Calculated properties

PET-MAD-S 1.6 (machine-learned potential) predicts that K4SbP2 (Cmcm) has a Voigt–Reuss–Hill shear modulus of 11.82 GPa, an aggregate Young's modulus Y (VRH) of 29.72 GPa, a maximum zone-centre phonon frequency ω_max of the modelled cell of 324.2 cm-1, a mixing energy relative to K4Sb3 and K4P3 in the Cmcm structure of 43.27 meV/atom, a ν_H of 0.257 and an aggregate compressional wave velocity V_P of 3.846 km/s.
GGA-PBE predicts that ordered K0.25Na0.75H (Pm-3m) has a Voigt–Reuss–Hill shear modulus of 15.65 GPa, an aggregate Young's modulus Y (VRH) of 37.24 GPa, a mixing energy relative to NaH and KH in the Fm-3m structure of 48.39 meV/atom, a ν_H of 0.190, an aggregate compressional wave velocity V_P of 5.388 km/s and a v_t (polycrystal) of 3.333 km/s.
PET-MAD-S 1.6 (machine-learned potential) predicts that Y2AlSnGe2 (C2/m) has a Voigt–Reuss–Hill shear modulus of 40.69 GPa, an aggregate Young's modulus Y (VRH) of 103.0 GPa, a ν_H of 0.265, an aggregate compressional wave velocity V_P of 4.640 km/s, a v_t (polycrystal) of 2.622 km/s and a Debye temperature from elastic constants of 310.3 K.
PET-OMat-S+D3(BJ) (machine-learned potential) gives ordered Sb2S0.5Se0.5Te2 (Pm) a Voigt–Reuss–Hill shear modulus of 18.77 GPa, an aggregate Young's modulus Y (VRH) of 47.41 GPa and a ν_H of 0.263.
Tersoff (force field) predicts that ordered Si0.125Ge0.875 (P-43m) has a Voigt–Reuss–Hill shear modulus of 57.68 GPa, an aggregate Young's modulus Y (VRH) of 138.9 GPa, an enthalpy of mixing ΔH_mix with respect to pure Fd-3m silicon and Fd-3m germanium of 3.595 meV/atom, a ν_H of 0.204, an empirically predicted hardness H_V of 8.710 GPa and an aggregate compressional wave velocity V_P of 5.572 km/s.
PET-OMat-S (machine-learned potential) predicts that CoCu (P-6m2) has a Voigt–Reuss–Hill shear modulus of 65.24 GPa, an aggregate Young's modulus Y (VRH) of 173.7 GPa, an elastic constant C11 of 289.8 GPa, an elastic constant C12 of 159.2 GPa, an elastic constant C13 of 88.37 GPa and an elastic constant C33 of 294.8 GPa.
GGA-PBEsol gives Zn2HfSnO6 (R3) a Voigt–Reuss–Hill shear modulus of 78.82 GPa, an aggregate Young's modulus Y (VRH) of 207.0 GPa, an elastic constant C11 of 313.7 GPa, an elastic constant C12 of 148.3 GPa, an elastic constant C13 of 125.3 GPa and an elastic constant C33 of 252.8 GPa.
MACE-MPA-0 (machine-learned potential) predicts that ordered Ge1.5Sn1.5N4 (Pm) has a Voigt–Reuss–Hill shear modulus of 43.78 GPa, an aggregate Young's modulus Y (VRH) of 119.4 GPa, a maximum zone-centre phonon frequency ω_max of the modelled cell of 768.2 cm-1, a ν_H of 0.364, an empirically predicted hardness H_V of 6.610 GPa and an aggregate compressional wave velocity V_P of 6.103 km/s.
MACE-MPA-0 (machine-learned potential) gives ordered In0.5Ga0.5AlO3 (R3) a Voigt–Reuss–Hill shear modulus of 94.74 GPa, an aggregate Young's modulus Y (VRH) of 244.7 GPa, an elastic constant C11 of 355.3 GPa, an elastic constant C12 of 155.9 GPa, an elastic constant C13 of 108.5 GPa and an elastic constant C33 of 312.8 GPa.
MACE-MPA-0 (machine-learned potential) predicts that SnHfZrPb3O9 (Cm) has a Voigt–Reuss–Hill shear modulus of 55.08 GPa, an aggregate Young's modulus Y (VRH) of 143.6 GPa, a maximum zone-centre phonon frequency ω_max of the modelled cell of 728.0 cm-1 and a mixing energy relative to Pb3ZrSn2O9 and Pb3ZrHf2O9 in the Cm structure of -2.101 meV/atom.
SevenNet-l3i5 (machine-learned potential) predicts that ordered Sn0.25Ge0.75Se0.5Te0.5 (Pm) has a Voigt–Reuss–Hill shear modulus of 9.14 GPa, an aggregate Young's modulus Y (VRH) of 24.92 GPa, a ν_H of 0.364, an aggregate compressional wave velocity V_P of 2.745 km/s, a v_t (polycrystal) of 1.270 km/s and a Debye temperature from elastic constants of 141.2 K.
MACE-MPA-0 (machine-learned potential) predicts that GdAlO3 (C2/m) has a Voigt–Reuss–Hill shear modulus of 61.60 GPa, an aggregate Young's modulus Y (VRH) of 161.2 GPa, a maximum zone-centre phonon frequency ω_max of the modelled cell of 676.8 cm-1, a ν_H of 0.308, an aggregate compressional wave velocity V_P of 6.180 km/s and a v_t (polycrystal) of 3.256 km/s. In the lab, GdAlO3 (perovskite structure, Pnma) shows a longitudinal speed of sound of 6.75 km/s (polycrystal). In the lab, GdAlO3 (perovskite, Pnma) shows a shear modulus of 120 GPa (isotropic aggregate value) and a transverse speed of sound of 4.02 km/s (isotropic aggregate).
MACE-MPA-0 (machine-learned potential) gives ordered Mg0.5Zn1.5SnO4 (R-3m) a Voigt–Reuss–Hill shear modulus of 53.56 GPa, an aggregate Young's modulus Y (VRH) of 143.8 GPa, a mixing energy relative to Zn2SnO4 and Mg2SnO4 in the Fd-3m structure of -3.303 meV/atom, a ν_H of 0.342, an aggregate compressional wave velocity V_P of 6.178 km/s and a v_t (polycrystal) of 3.027 km/s.
PET-OMat-S+D3(BJ) (machine-learned potential) gives BiSbSeTe2 (C2/m) a Voigt–Reuss–Hill shear modulus of 15.36 GPa and an aggregate Young's modulus Y (VRH) of 39.27 GPa.
MACE-MPA-0+D3(BJ) (machine-learned potential) gives Ag3NaC2O6 (P-3m1) a Voigt–Reuss–Hill shear modulus of 7.24 GPa, an aggregate Young's modulus Y (VRH) of 20.86 GPa, a maximum zone-centre phonon frequency ω_max of the modelled cell of 1378 cm-1 and a ν_H of 0.440.
PET-OMAD-S (machine-learned potential) predicts that ordered NbAs0.75P0.25 (Cm) has a Voigt–Reuss–Hill shear modulus of 80.46 GPa, an aggregate Young's modulus Y (VRH) of 207.0 GPa, a ν_H of 0.286, an aggregate compressional wave velocity V_P of 5.888 km/s, a v_t (polycrystal) of 3.221 km/s and a Debye temperature from elastic constants of 417.6 K.
PET-MAD-S 1.6+D3(BJ) (machine-learned potential) predicts that Ga8P5N3 (I-4m2) has a Voigt–Reuss–Hill shear modulus of 62.65 GPa, an aggregate Young's modulus Y (VRH) of 158.1 GPa, a maximum zone-centre phonon frequency ω_max of the modelled cell of 543.1 cm-1, a mixing energy relative to GaN and GaP in the F-43m structure of 228.2 meV/atom, a ν_H of 0.262 and an empirically predicted hardness H_V of 9.461 GPa.
PET-MAD-S 1.6 (machine-learned potential) predicts that the cesium thallium titanium fluoride CsTlTiF6 (P3m1) has a Voigt–Reuss–Hill shear modulus of 12.52 GPa, an aggregate Young's modulus Y (VRH) of 32.60 GPa, a maximum zone-centre phonon frequency ω_max of the modelled cell of 574.1 cm-1, a ν_H of 0.301, an aggregate compressional wave velocity V_P of 2.868 km/s and a v_t (polycrystal) of 1.529 km/s.
GFN1-xTB (tight binding) gives ZrGeSi4N8 (F-43m) a Voigt–Reuss–Hill shear modulus of 97.18 GPa, an aggregate Young's modulus Y (VRH) of 251.6 GPa, a maximum zone-centre phonon frequency ω_max of the modelled cell of 887.4 cm-1, a mixing energy relative to GeSi2N4 and ZrSi2N4 in the Fd-3m structure of -220.7 meV/atom, a ν_H of 0.294 and an aggregate compressional wave velocity V_P of 8.411 km/s.
MACE-MPA-0 (machine-learned potential) gives ordered InP0.75Sb0.25 (I-42m) a Voigt–Reuss–Hill shear modulus of 23.98 GPa, an aggregate Young's modulus Y (VRH) of 63.43 GPa, an elastic constant C11 of 79.64 GPa, an elastic constant C12 of 49.92 GPa, an elastic constant C13 of 49.44 GPa and an elastic constant C33 of 78.89 GPa.
PET-MAD-S 1.6 (machine-learned potential) gives the Ta-W compound TaW6 (C2/m) a Voigt–Reuss–Hill shear modulus of 116.6 GPa and an aggregate Young's modulus Y (VRH) of 297.2 GPa.
GGA-PBE predicts that InGa3SbAs3 (Amm2) (remark: doubtful) has a Voigt–Reuss–Hill shear modulus of 30.28 GPa, an aggregate Young's modulus Y (VRH) of 76.19 GPa, a ν_H of 0.258, an empirically predicted hardness H_V of 4.572 GPa, an aggregate compressional wave velocity V_P of 4.236 km/s and a v_t (polycrystal) of 2.419 km/s.
MEAM (force field) predicts that Fe2Ni3 (R-3m) has a Voigt–Reuss–Hill shear modulus of 67.96 GPa, an aggregate Young's modulus Y (VRH) of 181.1 GPa and a ν_H of 0.332.
PET-OMAD-S (machine-learned potential) predicts that Pt2GeSi (Pmn21) has a Voigt–Reuss–Hill shear modulus of 59.35 GPa and an aggregate Young's modulus Y (VRH) of 159.9 GPa.
MACE-MPA-0 (machine-learned potential) gives ordered Al1.5Ga0.5NP (Pm) a Voigt–Reuss–Hill shear modulus of 48.56 GPa, an aggregate Young's modulus Y (VRH) of 126.0 GPa, a maximum zone-centre phonon frequency ω_max of the modelled cell of 556.3 cm-1, a mixing energy relative to Ga2NP and Al2NP in the Pmn21 structure of 22.51 meV/atom, a ν_H of 0.298 and an empirically predicted hardness H_V of 7.332 GPa.
PET-OMat-S (machine-learned potential) predicts that ordered Ga0.5Al0.5As0.5Sb0.5 (R3m) has a Voigt–Reuss–Hill shear modulus of 32.47 GPa, an aggregate Young's modulus Y (VRH) of 81.39 GPa, an elastic constant C11 of 105.6 GPa, an elastic constant C12 of 33.52 GPa, an elastic constant C13 of 26.66 GPa and an elastic constant C33 of 110.0 GPa.
PET-MAD-S 1.6 (machine-learned potential) predicts that ordered In0.25Ga0.5Al0.25Sb (Ima2) has a Voigt–Reuss–Hill shear modulus of 24.72 GPa, an aggregate Young's modulus Y (VRH) of 63.01 GPa, a maximum zone-centre phonon frequency ω_max of the modelled cell of 309.1 cm-1, a mixing energy relative to Ga3AlSb4 and In3AlSb4 in the Amm2 structure of 10.72 meV/atom, a ν_H of 0.274 and an empirically predicted hardness H_V of 3.733 GPa.
MACE-MPA-0+D3(BJ) (machine-learned potential) gives Sb2STe2 (R3m) a Voigt–Reuss–Hill shear modulus of 19.16 GPa, an aggregate Young's modulus Y (VRH) of 50.64 GPa, an elastic constant C11 of 75.59 GPa, an elastic constant C12 of 32.19 GPa, an elastic constant C13 of 37.24 GPa and an elastic constant C33 of 61.33 GPa.
GGA-PBEsol gives ordered Cd0.5Hg0.5S (P-4m2) a Voigt–Reuss–Hill shear modulus of 16.56 GPa, an aggregate Young's modulus Y (VRH) of 45.58 GPa, a mixing energy relative to HgS and CdS in the F-43m structure of 3.683 meV/atom, a ν_H of 0.376, an aggregate compressional wave velocity V_P of 3.658 km/s and a v_t (polycrystal) of 1.631 km/s.
PET-MAD-S 1.6 (machine-learned potential) predicts that ordered W0.5Mo0.5PAs (Cm) has a Voigt–Reuss–Hill shear modulus of 104.9 GPa, an aggregate Young's modulus Y (VRH) of 255.8 GPa and a ν_H of 0.219.
PET-OMat-S (machine-learned potential) predicts that W3GeSi5 (Fmm2) has a Voigt–Reuss–Hill shear modulus of 151.4 GPa, an aggregate Young's modulus Y (VRH) of 365.2 GPa, a ν_H of 0.206, an aggregate compressional wave velocity V_P of 6.359 km/s, a v_t (polycrystal) of 3.870 km/s and a Debye temperature from elastic constants of 528.7 K.
Stillinger-Weber (force field) predicts that ordered CdSe0.25S0.75 (P-43m) has a Voigt–Reuss–Hill shear modulus of 38.66 GPa, an aggregate Young's modulus Y (VRH) of 95.21 GPa and a mixing energy relative to CdS and CdSe in the F-43m structure of 4.061 meV/atom.